DFT results

[hybrid DFT (HSE06)] ordered AlSb0.75As0.25 in P-43m, No. 215, O interstitial, ordered alloy, chemical potentials referenced to the elemental phases (remark: a lower state may be missing; not checked against measurements): formation energy with Fermi level in mid gap = -1.96 eV, most stable charge with Fermi level in mid gap = -2 e, formation energy with Fermi level at valence band top (charge +1) = -1.72 eV, formation energy with Fermi level at valence band top (charge 0) = -1.65 eV, formation energy with Fermi level at valence band top (charge -2) = -0.54 eV
[hybrid DFT (HSE06)] argutite (GeO2), Ag interstitial, Δμi = 0 for all elements, relative to the elemental phases (remark: a lower state may be missing; not checked against measurements): formation energy with Fermi level in mid gap = 6.71 eV, most stable charge with Fermi level in mid gap = 1 e, formation energy with Fermi level at valence band top (charge +3) = 2.51 eV, formation energy with Fermi level at valence band top (charge +2) = 3.18 eV, formation energy with Fermi level at valence band top (charge +1) = 4.82 eV
[hybrid DFT (HSE06)] ordered In0.25Al0.75As in P-43m, No. 215, Li on the In site, ordered alloy, chemical potentials referenced to the elemental phases (remark: not checked against measurements): formation energy with Fermi level in mid gap = 0.71 eV, most stable charge with Fermi level in mid gap = -2 e, formation energy with Fermi level at valence band top (charge 0) = 2.06 eV, formation energy with Fermi level at valence band top (charge -2) = 2.87 eV
[hybrid DFT (HSE06)] Cu2O in Pn-3m, No. 224, Pb on the Cu site, Δμi = 0 for all elements, relative to the elemental phases (remark: not checked against measurements): formation energy with Fermi level in mid gap = 1.39 eV, most stable charge with Fermi level in mid gap = 1 e, formation energy with Fermi level at valence band top (charge +1) = 0.37 eV, formation energy with Fermi level at valence band top (charge 0) = 1.72 eV
[hybrid DFT (HSE06)] YAl3N4 in Cm, No. 8, vanadium on the Al site, ordered compound, not a random alloy, Wyckoff site 2a, 4 × N at d_avg = 1.95 Å, Δμi = 0 for every element i (relative to the pure element) (remark: a hybrid suits this metal reservoir poorly; not checked against measurements): formation energy with Fermi level in mid gap = 0.57 eV, most stable charge with Fermi level in mid gap = 1 e, formation energy with Fermi level at valence band top (charge +2) = -2.56 eV, formation energy with Fermi level at valence band top (charge +1) = -1.29 eV, formation energy with Fermi level at valence band top (charge 0) = 0.60 eV, formation energy with Fermi level at valence band top (charge -1) = 4.14 eV
[hybrid DFT (HSE06)] ordered In0.25Al0.75P in P-43m, No. 215, N interstitial, ordered alloy, chemical potentials referenced to the elemental phases (remark: a lower state may be missing; not checked against measurements): formation energy with Fermi level in mid gap = 1.97 eV, most stable charge with Fermi level in mid gap = 0.00 e, formation energy with Fermi level at valence band top (charge +1) = 1.22 eV, formation energy with Fermi level at valence band top (charge 0) = 1.97 eV, formation energy with Fermi level at valence band top (charge -1) = 3.32 eV
[hybrid DFT (HSE06)] B1 PbS, Al on the Pb site, Δμi = 0 for all elements, relative to the elemental phases (remark: not checked against measurements): formation energy with Fermi level in mid gap = -0.93 eV, most stable charge with Fermi level in mid gap = 1 e, formation energy with Fermi level at valence band top (charge +1) = -1.33 eV
[rev-vdW-DF2 with HSE06 band edges] ordered Ga0.5Al0.5Sb in P-4m2, No. 115, O on the Sb site, ordered alloy, chemical potentials referenced to the elemental phases (remark: not checked against measurements): formation energy with Fermi level in mid gap = -2.30 eV, most stable charge with Fermi level in mid gap = -1 e
[rev-vdW-DF2 with HSE06 band edges] ordered Mg0.125Zn0.875Se in F-43m, No. 216, K on the Zn site, at the 4b lattice site of an ordered alloy, with 4 selenium neighbours averaging 2.47 Å from the site, atoms exchanged with the pure elemental phases (remark: not converged with the cell's size; not checked against measurements): formation energy with Fermi level in mid gap = 1.29 eV, most stable charge with Fermi level in mid gap = -1 e
[hybrid DFT (HSE06)] ordered Ga0.875Al0.125As in F-43m, No. 216, In on the Ga site, ordered-alloy host, defect on the 24g position with 4 As neighbours (mean distance 2.46 Å), pure elements as chemical-potential references, Δμ = 0 (remark: not checked against measurements): formation energy with Fermi level in mid gap = 0.40 eV, most stable charge with Fermi level in mid gap = 0.00 e, formation energy with Fermi level at valence band top (charge 0) = 0.40 eV
[rev-vdW-DF2 with HSE06 band edges] Al7BN8 in Cm, No. 8, Ba on the B site, ordered alloy, chemical potentials referenced to the elemental phases (remark: not converged with the cell's size; not checked against measurements): formation energy with Fermi level in mid gap = 2.00 eV, most stable charge with Fermi level in mid gap = -1 e
[r2SCAN with HSE06 band edges] MgAl2O4 spinel, Nb on the Al site, Δμi = 0 for all elements, relative to the elemental phases (remark: not checked against measurements): formation energy with Fermi level in mid gap = 3.12 eV, most stable charge with Fermi level in mid gap = 1 e
[hybrid DFT (HSE06)] ordered Ga0.25Al0.75P in P-43m, No. 215, Ir on the Ga site, ordered alloy, chemical potentials referenced to the elemental phases (remark: a hybrid suits this metal reservoir poorly; not checked against measurements): formation energy with Fermi level in mid gap = 2.29 eV, most stable charge with Fermi level in mid gap = 0.00 e, formation energy with Fermi level at valence band top (charge +2) = 1.09 eV, formation energy with Fermi level at valence band top (charge +1) = 1.37 eV, formation energy with Fermi level at valence band top (charge 0) = 2.29 eV, formation energy with Fermi level at valence band top (charge -1) = 3.68 eV
[hybrid DFT (HSE06)] cubic SrTiO3 in Pm-3m, interstitial K, with the pure elements as reservoirs (remark: a lower state may be missing; not checked against measurements): formation energy with Fermi level in mid gap = 4.48 eV, most stable charge with Fermi level in mid gap = 1 e, formation energy with Fermi level at valence band top (charge +1) = 2.81 eV
[hybrid DFT (HSE06)] 1T-HfS2 in P-3m1, Mo on Hf's site, with the pure elements as reservoirs (remark: a hybrid suits this metal reservoir poorly; not checked against measurements): formation energy with Fermi level in mid gap = 3.68 eV, most stable charge with Fermi level in mid gap = -1 e, formation energy with Fermi level at valence band top (charge +1) = 3.67 eV, formation energy with Fermi level at valence band top (charge 0) = 3.94 eV
[r2SCAN with HSE06 band edges] ordered Hf0.5Zr0.5O2 in Cmmm, No. 65, P on the O site, at the 4g position coordinated by 1 Hf and 2 Zr atoms, mean bond length 2.10 Å, optimal growth conditions for incorporation, with P and O chemical potentials of 0 and -3.99 eV referenced to the pure elements (remark: the host itself is unstable; the chemical potentials are unsure; an unsure finite-size correction; not checked against measurements): formation energy with Fermi level in mid gap = 1.74 eV
[r2SCAN+rVV10 with HSE06 band edges] ordered GeSe0.25S0.75 in P-1, No. 2, O on the S site, ordered alloy, Wyckoff position 2i, CN = 3 (Ge), d_avg = 2.43 Å, Δμ = 0 relative to the pure elements (remark: not checked against measurements): formation energy with Fermi level in mid gap = -1.24 eV, most stable charge with Fermi level in mid gap = 0.00 e
[rev-vdW-DF2 with HSE06 band edges] orthorhombic PbZrO3, Bi on the Zr site, Δμi = 0 for all elements, relative to the elemental phases (remark: not checked against measurements): formation energy with Fermi level in mid gap = 7.32 eV, most stable charge with Fermi level in mid gap = -1 e
[hybrid DFT (HSE06)] hexagonal CdSe, Pd on the Cd site, Δμi = 0 for all elements, relative to the elemental phases (remark: a hybrid suits this metal reservoir poorly; not checked against measurements): formation energy with Fermi level in mid gap = 2.08 eV, most stable charge with Fermi level in mid gap = 0.00 e, formation energy with Fermi level at valence band top (charge +1) = 1.80 eV, formation energy with Fermi level at valence band top (charge 0) = 2.08 eV, formation energy with Fermi level at valence band top (charge -1) = 3.26 eV
[r2SCAN+rVV10 with HSE06 band edges] paraguanajuatite (Bi2Se3), Hf on the Bi site, Δμi = 0 for all elements, relative to the elemental phases (remark: not checked against measurements): formation energy with Fermi level in mid gap = -3.06 eV, most stable charge with Fermi level in mid gap = 1 e
[rev-vdW-DF2 with HSE06 band edges] rhombohedral AlF3, Mn interstitial, Δμi = 0 for all elements, relative to the elemental phases (remark: a lower state may be missing; an unsure finite-size correction; not checked against measurements): formation energy with Fermi level in mid gap = 1.68 eV, most stable charge with Fermi level in mid gap = 2 e
[r2SCAN+rVV10 with HSE06 band edges] As2Se3 in C2/m, No. 12, vanadium on the As site, 4i Wyckoff site, 6 Se neighbours, mean distance 2.68 Å, chemical potentials set to the elemental phases (remark: not checked against measurements): formation energy with Fermi level in mid gap = -2.22 eV, most stable charge with Fermi level in mid gap = 0.00 e
[hybrid DFT (HSE06)] zinc-blende CdTe in F-43m, Al on Cd's site, with the pure elements as reservoirs (remark: not checked against measurements): formation energy with Fermi level in mid gap = -0.09 eV, most stable charge with Fermi level in mid gap = 1 e, formation energy with Fermi level at valence band top (charge +1) = -0.88 eV
[hybrid DFT (HSE06)] Mg3CdTe4 in P-43m, Si on Mg's site, an ordered alloy, with the pure elements as reservoirs (remark: not checked against measurements): formation energy with Fermi level in mid gap = 3.55 eV, most stable charge with Fermi level in mid gap = 1 e, formation energy with Fermi level at valence band top (charge +2) = 0.88 eV, formation energy with Fermi level at valence band top (charge +1) = 2.17 eV, formation energy with Fermi level at valence band top (charge 0) = 3.67 eV